{"compound": "Ag8OsV7F48", "space_group": "R-3", "method": "r2SCAN meta-GGA", "shear modulus [GPa]": 8, "E-modulus [GPa]": 20}
{"compound": "orthorhombic barium monogermanide", "space_group": "Pnma", "method": "r²SCAN+rVV10", "theoretical density [g/cm^3]": 5.45, "ΔE vs. competing phases [meV per atom]": 10, "crystal binding energy relative to isolated atoms [eV atom⁻¹]": 3.88, "electronic density of states at the Fermi level N(EF) [per eV per atom]": 0.20}
{"compound": "Sr2RhO3", "space_group": "Immm", "system": "interstitial As", "method": "r2SCAN meta-GGA", "effective volume of one added arsenic atom [Å³]": 23.3, "net spin moment change of the simulation cell after inserting one arsenic atom [μB]": 9}
{"compound": "chalcopyrite silver aluminum ditelluride", "system": "(1 1 0) face", "method": "r²SCAN+rVV10", "semilocal electron affinity χ = E_vac − EC [eV]": 3.68, "VBM depth below vacuum (semi-local functional) [eV]": 5.38}
{"compound": "SnGeS4", "space_group": "I-4", "method": "an optimally tuned hybrid (PBE-based, with a spin-orbit correction)", "min. direct gap minus Eg (optimally tuned hybrid DFT) [eV]": 0.00}
{"compound": "tetragonal intermetallic Mg₂Rh", "space_group": "I4/mmm", "method": "r²SCAN+rVV10", "cell volume per atom [Å3/atom]": 16.7}
{"compound": "monoclinic Zn₃TeS₂", "space_group": "Cc", "method": "r2SCAN meta-GGA", "cell volume per atom [Å3/atom]": 22.3}
{"compound": "orthorhombic dibarium pyrophosphate", "space_group": "Pnma", "method": "derived from HSE06, and from the study of self-trapping (r²SCAN+rVV10, with the carrier's self-interaction removed), with any spin-orbit correction", "calculated Eg (incl. any SOC shift) − STH level depth [eV]": 4.91}
{"compound": "trigonal BaCa₂Cl₆ (barium calcium chloride)", "space_group": "P3̄1m", "system": "(101̄1) face", "method": "r²SCAN+rVV10", "semilocal electron affinity χ = E_vac − EC [eV]": 1.71, "VBM depth below vacuum (semi-local functional) [eV]": 7.96}
{"compound": "trigonal thallium hexafluorogermanate", "space_group": "P3̄m1", "method": "r2SCAN meta-GGA", "shear modulus [GPa]": 10, "E-modulus [GPa]": 28}
{"compound": "cubic intermetallic Pr₇HfNi₈Bi₈", "space_group": "F4̄3m", "method": "HSE06 hybrid DFT", "cell volume per atom [Å3/atom]": 23.7}
{"compound": "orthorhombic Ag₂PbGeS₄", "space_group": "Ama2", "method": "HSE06 hybrid DFT", "calculated minimum vertical gap between the valence and conduction bands [eV]": 2.30, "calculated electronic band gap Eg with SOC included [eV]": 1.81, "measured": "band gap 1.68 eV (orthorhombic)"}